First-principles data

According to r²SCAN+U, tenorite (copper monoxide) has a density of 6.22 g/cm³ and an energy above competing phases of 9 meV/atom. In experiments on CuO (C2/c), the density is 6450 kg/m³ (tenorite).